Calculations on C14S4F8 in P21/c with r²SCAN+rVV10 yield an energy above hull (E_hull) of 339 meV per atom, a cohesive energy Ec of 5.34 eV per atom and a density ρ of 2.15 g/cm^3.
Calculations on Cs3SrHg2F9 in P-3m1 with r2SCAN yield an energy above hull (E_hull) of 16 meV per atom, a cohesive energy Ec of 3.54 eV per atom, a density ρ of 5.85 g/cm^3 and an energy of formation including the spin-orbit interaction of -2.684 eV per atom.